According to DFT (PBEsol), Ga1 N1 Ti2 [No. 166] (at 20 GPa) has a density of states within about 0.2 eV of the Fermi level of 0.340 states/eV per atom and a mean Fermi velocity of 3.903 10⁵ m/s.
At the AM05 level, TaNi5 [Cmmm] shows a density of states within about 0.2 eV of the Fermi level of 0.797 states/eV per atom.
At the DFT (PBEsol) level, Cu4 Zn5 [No. 139] (at 12 GPa) shows a density of states within about 0.2 eV of the Fermi level of 0.210 states/eV per atom.
At the DFT (PBEsol) level, Sn2 Ti6 Zn1 [No. 189] shows a density of states within about 0.2 eV of the Fermi level of 0.998 states/eV per atom, a shear modulus (Hill average) of 55.91 GPa, a Young's modulus (Hill average) of 145.3 GPa, an elastic constant C11 of 200.9 GPa, an elastic constant C12 of 89.09 GPa and an elastic constant C13 of 96.57 GPa.
According to rMGGAC, Ge2Sn5Si [Cmm2] (+3% biaxial strain in the (001) plane) has a density of states within about 0.2 eV of the Fermi level of 0.059 states/eV per atom.
According to OFR2, Al3 Mo1 Ni2 [No. 123] has a density of states within about 0.2 eV of the Fermi level of 0.431 states/eV per atom.
According to WC, Cu1 H3 Ni1 [No. 221] has a density of states within about 0.2 eV of the Fermi level of 0.150 states/eV per atom.
According to r2SCAN+SOC, SrMgAg2In2 [P-3m1] (+1.5% shear strain between [1-100] and [0001]) has a density of states within about 0.2 eV of the Fermi level of 0.394 states/eV per atom, an energy relative to the unstrained cell of 0.289 meV/atom and a shear stress of 0.254 GPa.
At the HISS level, Al4 Ga1 In1 Pd4 [No. 12] (-1% uniaxial strain along [001]) shows a density of states within about 0.2 eV of the Fermi level of 0.203 states/eV per atom, an energy relative to the unstrained cell of 0.837 meV/atom and a uniaxial stress, positive in tension of -1.597 GPa.
At the r2SCAN meta-GGA level, Zr2MoAu [Fm-3m] (+3% biaxial strain in the (001) plane) shows a density of states within about 0.2 eV of the Fermi level of 0.808 states/eV per atom, a mean Fermi velocity of 3.859 10⁵ m/s, an energy relative to the unstrained cell of 19.84 meV/atom and a mean in-plane stress, positive in tension of 5.748 GPa.
According to DFT-LDA, S6 W2 Zr1 [No. 12] has a density of states within about 0.2 eV of the Fermi level of 0.284 states/eV per atom.
At the DFT-LDA level, Au2 Cu1 Ni1 Sn2 [No. 71] shows a density of states within about 0.2 eV of the Fermi level of 0.443 states/eV per atom.